We ran DFT-PBEsol on trigonal Ga6NP2As3 (P3m1, #156) and found that its mean atomic volume is 19.9 Å³ per atom.
When NaCl-type CsI (ε_biax = +3% in the (111) plane) is calculated with DFT-PBEsol, the elastic strain energy is 2.898 meV/atom and the average of the two in-plane principal stresses (tension taken as positive) is 0.277 GPa.
We ran hybrid DFT (HSE06) on a two-dimensional structure of PtSnS4 (biaxial in-plane strain ε = +0.5%) and found that its calculated Eg^dir is 2.641 eV.
We ran rSCAN on trigonal Au2Li (P-3m1, #164) and found that its electronic DOS in a window of about ±0.2 eV centered on the Fermi energy is 0.240 states/eV per atom and its average vF is 12.66 10⁵ m/s.
We ran DFT-PBE on Ba2ZrTiO6 (Fm-3m) (at 5 GPa) (remark: without LO-TO splitting) and found that its highest-frequency Γ mode without LO–TO splitting is 789 cm^-1.
When tetragonal SnSi4Ge5 (I-4, #82) (uniaxial strain ∥ [001]: -0.8%) is calculated with DFT-PBEsol, the mean atomic volume is 22.6 Å³ per atom.
We ran PW91 on monoclinic AlGa4AsSb4 (Cm, #8) (remark: doubtful: it includes the strain energy of another functional's geometry) and found that its formation energy is -0.21 eV/atom.
When monoclinic CoMn3Mg3O8 (C2/m, #12) is calculated with PBE+U, the mean atomic volume is 10.5 Å³ per atom.
We ran DFT (r2SCAN) on YScO3 (R-3c) (at 1.5 GPa) and found that its dilatation ΔV/V is -0.909 %.
We ran DFT-PBEsol on tetragonal Ca2SO (P4/mmm, #123) (remark: without LO-TO splitting) and found that its highest-frequency Γ mode without LO–TO splitting is 366 cm^-1.
When trigonal In3B5N8 (P3m1, #156) is calculated with r2SCAN+D3(BJ), the ρ is 4.668 g/cc, the mean nearest-neighbour (NN) spacing is 1.798 Å, the a is 2.642 Å, the unit-cell parameter c is 30.04 Å and the mean first-shell distance at the In site is 2.268 Å.
When tetragonal InTlI2 (P4/mmm, #123) is calculated with MACE-MPA-0 (machine-learned potential), the mean atomic volume is 39.2 Å³ per atom.